Simulation summary

compound, symmetry, system, method, remark, result
Al-terminated C2/m CuAl(001) under a thin melt-quenched TiN layer, -, "layer of 44 atoms per nm², mean of 2 samples, cut with its top layer 0.22 Å above the next (Al) layer, termination variant 1, 146 Å² surface cell, cell with β = 125°", r2SCAN meta-GGA, "not checked against measurements; a learned potential made the layer; the bare face reconstructs in this cell; so thin a layer can crystallize, which makes the result depend on the cell", share of surface-reflected electrons that conserve k∥ 0.36; interband reflection probability of electrons 0.59
RuCl4* + AlH3* -> AlH3Cl* + RuCl3* on Al-terminated RuAl (100), -, -, r²SCAN+rVV10//rev-vdW-DF2, the same calculation in rev-vdW-DF2 missed its lab check, barrier height from the separately adsorbed reactants 0.67 eV
isolated system of one neutral chlorine atom and one neutral xenon atom, -, "lowest electronic state found, head-on collision, vs. center-of-mass energy", scalar-relativistic MP2, not checked against measurements, r_min(E = 1000 eV) 0.595 angstrom
Pd2Si, P-62m, "neutral silicon vacancy (VSi), lowest-energy Si site, referenced to elemental Si", PBEsol on rescaled r²SCAN geometries, not checked against measurements, formation enthalpy 3.0 eV
"methylated amorphous SiO2 (a model of SiOCH), with 2.8 Si-CH3 and 1.4 OH per nm²", -, "reaction O-H* + SiMe3Cl → O-SiMe3* + HCl (SiMe3Cl = chlorotrimethylsilane), 1.45 nm² cell", r²SCAN+rVV10, one patch of a glass that a learned potential made; the slab may have a lower form, d_TS(H–Cl) of the bond formed in the reaction 1.87 angstrom; d_TS(Si–O) of the bond formed in the reaction 2.03 angstrom; d_TS(O–H) of the bond cleaved in the reaction 1.01 angstrom; d_TS(Si–Cl) of the bond cleaved in the reaction 2.49 angstrom; lower bound on the magnitude of the imaginary vibrational frequency at the transition state 150 1/cm; ZPE correction to E_TS (reference: separated reactants) 0.01 eV
diamond cubic Si, -, "indium-vacancy complex (InSi–VSi), charge -1, spin 1, about D3d symmetry, nucleus: Si with 3 Si at 2.35 to 2.39 Å and 1 In at 2.83 Å, with the most spin, mean of 6 alike", PBEsol on HSE06 geometries, -, ∫(ρ↑ − ρ↓) dV over the atom's Voronoi cell 0.149 electrons
wurtzite GaN with Y on 8.33% of the cation sites, -, "(0001) film at -1% biaxial strain, one quasi-random Ga44Y4N48 cell", r²SCAN+rVV10, this method missed its lab check, in-plane optical dielectric constant (perpendicular to c) 5.52; high-frequency dielectric constant parallel to the c axis 5.73
non-crystalline In–Ga–Zn oxide with [In]:[Ga]:[Zn] = 1:1:2, -, "O atom (bonded to 1 In, 1 Ga and 2 Zn; 3.22 Å from the defect) at an O vacancy holding two H (charge +2; as one H on metal and a hydroxyl; the missing O was bonded to 2 In and 2 Zn; nearest metals Zn at 1.8 Å, In at 2.1 Å, In at 2.4 Å, Zn at 3.0 Å and Ga at 3.4 Å)", HSE06 on r²SCAN geometries, such values missed their lab check; a learned potential made the glass, ¹⁷O quadrupolar coupling constant C_Q 3.13 MHz
second transition state in the aqueous oxidation of the Ge-Sn bond of Ge(OH)3-SnH3 (a cluster model of GeSn) by peracetic acid, -, "3 further explicit waters, etchant at 1 mol/L, multistep oxidation; at this point: Ge-O forms, O-O breaks and H transfer", B3LYP-D4/C-PCM, -, internuclear distance of the scissile Ge–Sn bond to the leaving group 3.385 angstrom; magnitude of the imaginary frequency ν‡ 403 1/cm; length of the forming Ge–O bond 2.409 angstrom; angle between the incoming and leaving groups at the reaction center 38 °
clean W(110), -, "reaction [C4H7O]* + Hf(MeCp)2Me(OMe) → Me* + [C4H7O]Hf(MeCp)2(OMe)* (Hf(MeCp)2Me(OMe) = methoxo(methyl)bis(methylcyclopentadienyl)hafnium) at a full inhibitor layer of butanal (bound by butanal → C4H7O* + ½ H2; 4.0 per nm²), 1.48 nm² supercell, gas pressure 10 Pa", transition-state theory on r²SCAN+rVV10, "not checked against measurements; from a constrained structure, not a true saddle; with estimated vibrations", log10 of the pre-exponential factor for the reaction from the adsorbed state in s⁻¹ at 250 °C 9.7; decadic logarithm of the rate coefficient in s⁻¹ for reaction out of the adsorbed state at 250 °C -12.1
ordered Hf0.5Zr0.5O2, Pc, "defect pair of substitutional fluorine on the oxygen site and the hydrogen interstitial (F(O)–H(i)), polar orthorhombic phase, Hf and Zr in alternate (001) planes, charge 0, at a 3-fold site of O, C1 symmetry, local vibrational mode: the 2nd highest of 3", PBEsol at r²SCAN's lattice, -, harmonic frequency calculated in the 96-atom host supercell with one k-point 1189 1/cm
"w-GaN:(Be,O) with Be substituting 4.17% of cations and O substituting 4.17% of anions", -, "0 GPa, Ga46Be2N46O2 quasirandom supercell, single configuration", r²SCAN+rVV10, -, average Born dynamical charge of Ga transverse to the c axis 2.63 e; mean c-axis Born effective charge of Ga 2.76 e; average Born dynamical charge of Be transverse to the c axis 1.82 e; mean c-axis Born effective charge of Be 2.03 e; average Born dynamical charge of N transverse to the c axis -2.60 e; mean c-axis Born effective charge of N -2.73 e
abstraction reaction Zn(C2H5)2 + H → Zn(CH3CH)(C2H5) + H2 in the gas phase, -, -, PW6B95-D3(BJ)//ωB97X-D3(BJ), -, enthalpy change from reactants to products at 298 K -37.5 kJ mol⁻¹
hydroxylated m-ZrO2(001) at a bridging OH coverage of 7.5 nm⁻², -, "O atom (in ClMoO2; bonded to Mo, and to Zr of the surface) of the adsorbed product of the step O-H* + MoO2Cl2 → O-MoO2Cl* + HCl, at a coverage of 0.93/nm²", HSE06 ΔSCF on r²SCAN+rVV10 geometries, "its lab check passed, but had no case like this; the product may have lower forms", "O 1s BE (vs. E_vac of the adsorbate-free surface, one-point calibration to experiment) 535.94 eV; XPS chemical shift of O 1s from the substrate component 0.89 eV"
greenockite (CdS), -, substitutional silicon on the sulfur site (SiS), r²SCAN+rVV10 with HSE06 band edges, a further charge may be stable, most positive stable charge state 4 e; lowest value of q among the stable charge states -1 e
exchange reaction MoOF4(g) + AlCl3(g) → MoOClF3(g) + AlCl2F(g), -, -, PW6B95-D3(BJ)//ωB97X-D3(BJ), not checked against measurements, enthalpy change from reactants to products at 298 K -8.6 kJ mol⁻¹
180° domain wall on (010) in polar orthorhombic (Pca21) Zr0.75Hf0.25O2, -, "with the tetragonal pattern reversed and the polar layers in register, which is locally Pbca, cations ordered with one Hf in each 12-atom cell", r²SCAN+rVV10, not checked against measurements, "σ_DW -26.4 mJ/m²; DW motion barrier, whole wall one step, O crossing the cation plane 209.6 mJ/m²; field that removes the barrier for the whole wall to move at 0 K (with oxygen crossing the cation plane) 13 MV/cm; change in P across the wall, with O moving through the cation plane 133.5 μC/cm2; domain-wall expansion (wall-normal) -3 pm"
hydroxyl-covered wurtzite-type ZnO(0001) bearing 5.6 bridge-bonded OH groups per square nanometer, -, "O atom (bonded to Mo) of intact adsorbed MoO2Cl2, at a coverage of 0.92/nm²", r²SCAN ΔSCF on r²SCAN+rVV10 geometries, "not checked against measurements; the slab has an unscreened polarization field; partly dissociated, with a bond stretched by over 18%; a bond of the surface opens; less sure, as electrons probably drifted into a level that the hole pulls down", O 1s binding energy shift relative to O bonded to Mo in gas-phase MoO2Cl2 -4.15 eV; final-state relaxation contribution to the O 1s chemical shift from oxygen bonded to molybdenum in the free MoO2Cl2 molecule -1.49 eV
aqueous [InCl3(OH)(H2O)2]⁻ ion, -, "octahedral structure, 2S + 1 = 1", ωB97M-V/SMD//B3LYP-D4 with 12 explicit outer waters, -, total outer-water charge (IAO) -0.04 e
amorphous In-Zn mixed oxide with a molar In-to-Zn ratio of 1:5, -, "Zn atom (bonded to 4 O; 3.62 Å from the defect) at an O vacancy holding two H (charge +2; as one H on metal and a hydroxyl; the missing O was bonded to 3 In; nearest metals In at 2.1 Å, In at 2.2 Å, In at 2.9 Å, Zn at 3.5 Å and In at 3.6 Å)", r2SCAN meta-GGA, "not checked against measurements; a learned potential made the glass; without the cell's charged background, about 0.2 eV higher per unit of positive charge; with the core hole its sign may differ", initial-state contribution to the Zn 1s binding energy shift from the average over Zn atoms in the defect-free film -0.22 eV; initial-state Zn 1s core-level binding energy shift relative to the same atom in the defect-free structure 0.07 eV
scandium- and fluorine-doped TiO2 anatase (2 Sc in place of titanium and 2 F in place of oxygen in 8 formula units), -, "lowest-energy configuration in the search, zero-stress geometry, symmetry C2/m, a ≤ b along the parent anatase axes", DFT-LDA, not checked against measurements, cell parameter a 3.773 angstrom; unit-cell edge length b 3.811 angstrom; c 9.726 angstrom; volume per f.u. 34.96 Å^3; max. cell-angle deviation from 90° 1.1 °
SiIOC(CH3)(CHC(CH3)(O))_ad → acac_ad + SiI_ad on NiSi2(111) (Si termination), -, acac: acetylacetonate, optB88-vdW//rev-vdW-DF2, not checked against measurements, ΔE_rxn (species adsorbed separately) 0.60 eV
amorphous Si3N4 with 4.3 NH2 and 4.3 NH per nm², -, "reaction Ru(tmm)(CO)3 → Ru(tmm)(CO)2* + CO (Ru(tmm)(CO)3 = tricarbonyl(trimethylenemethane)ruthenium) at a full inhibitor layer of 2,2,6,6-tetramethyl-3,5-heptanedione (enol) (bound by Hthd + NH2* → C11H19O2* + NH3; 1.7 per nm²), less one molecule per cell,, 1.16 nm² cell, gas at 10 Pa", transition-state theory on optB88-vdW//r²SCAN+rVV10, not checked against measurements; its edge-sharing tetrahedra may be unusually reactive; one patch of a glass that a learned potential made; the reference layer relaxed to a lower form; the slab has a lower form; with estimated vibrations, "E_a(from adsorbed state, 250 °C) in the Arrhenius rate law 1.76 eV; decadic logarithm of the rate coefficient in s⁻¹ for reaction out of the adsorbed state at 250 °C -3.5; log10 of the rate constant of the reverse reaction in s⁻¹ at 250 °C 7.6; Arrhenius activation energy for product desorption into the gas phase at 250 °C 0.25 eV; log10 of the desorption rate constant of the gaseous product in s⁻¹ at 250 °C 11.9; log10 of the reactive sticking probability at 250 °C -12.9"
"atomic F adsorbed on Ru(0001), with a quarter layer of O in hcp hollows (2×2)", -, coverage 0.99 per nm², RPA@PBEsol//r²SCAN+rVV10, not checked against measurements, E_ad (negative values indicate attraction to the surface) -3.22 eV
aqueous Si-Ge scission with OH⁻ as the etching species (Si(SiH3)2(OH)-GeH3 cluster for SiGe), -, "with 3 extra water molecules treated explicitly, 1 mol L⁻¹ etchant, direct pathway involving no adduct", PBE0-D3(BJ)/SMD//B3LYP-D4, this method missed its lab check; the change with temperature is unreliable; ωB97M-V's barriers for Ge and SiGe are far above those from measured etch rates, lg(k/s⁻¹) per bond from Eyring theory at 80 °C and c(etchant) = 1 mol/L 3.2
reaction 2 Al(C2H5)3(g) + 1/2 [Cu(Me-amd)]2(g) → CuAl2(s) + CH3CHNCH3(g) + 6 C2H4(g) + HCN(g) + 7/2 H2(g), -, "Me-amd: N,N'-dimethylacetamidinate", ωB97M-V with measured sublimation enthalpies and rev-vdW-DF2's formation energy of the solid, this method missed its lab check, enthalpy change of the reaction at 298 K 5.67 eV
B_Nb defect 0.7 Å beneath the Si-terminated (10-12) surface of NbSi2, -, off-site relaxation of B, RPBE on rescaled rev-vdW-DF2 geometries, "the same calculation in rev-vdW-DF2 missed its lab check on pure metals; metastable, as the impurity lies over 1 eV lower away from the site", "substitution energy of B for Nb (B referenced to gas-phase BH3 minus 3/2 H2, Nb to solid Nb) 2.39 eV"
Nb2O5 glass, -, "one Ar atom, diffusion bottleneck of a single cell, in an Nb7O7 ring, centered 1.86 Å from the closest atom of the guest-free glass, closest contact d(Ar–O) = 2.46 Å", r²SCAN on r²SCAN+rVV10 geometries, not checked against measurements; a learned potential made the glass; bonds of the glass change, E_a for permeation (highest transition state on the easiest route through the glass vs. the free gas) 2.58 eV; migration barrier from the lowest-energy site to the highest saddle point on the most favorable path through the glass 2.51 eV
cubic Dy2O3, -, zinc interstitial (Zn(i)), r²SCAN with HSE06 band edges, a lower state may be missing; such peaks were too low in GaN, luminescence band maximum for radiative capture of a hole by the defect with charge 0 2.65 eV
Al4Ca, I4/mmm, 0.2 atomic percent excess calcium, r²SCAN + dilute-defect thermodynamics, this method missed its lab check on diffusion in compounds, "E_a,eff for V_Al-mediated diffusion along [001] at 300 °C (formation + migration) 0.65 eV; total effective activation energy Q_c for diffusion parallel to the c axis by the Ca antisite/vacancy defect pair at 300 °C, sum of formation and migration terms 2.37 eV; Q_eff (Al interstitial, ∥ c, 300 °C), formation plus migration 3.14 eV"
α-Al2O3, R-3c, "C on Al's site next to Cl on O's site, charge +2, C1 symmetry, local vibrational mode: the 3rd highest of 3, mostly of atoms other than the defect's C", HSE06 at r²SCAN's lattice, "its lab check passed, but had no case like this", ω_harm 1103 1/cm
H-terminated Si0.5Ge0.5(100)-(2×1) (one H per dimer atom), -, "reaction Ge-H* + Hf(NMe2)4 → Ge-Hf(NMe2)3* + HNMe2 (Hf(NMe2)4 = tetrakis(dimethylamido)hafnium), 1.22 nm² supercell, gas pressure 10 Pa", transition-state theory on ωB97M-V//r²SCAN+rVV10, r2SCAN+rVV10 missed its lab check on sticking probabilities; one random arrangement of the alloy, "log10 of net reaction events per site per second at 150 °C, disregarding competing reactions -0.3; log10 of net reaction events per site per second at 250 °C, disregarding competing reactions -0.7; log10 of net reaction events per site per second at 350 °C, disregarding competing reactions -1.0; log10 of net reaction events per site per second at 450 °C, disregarding competing reactions -1.2"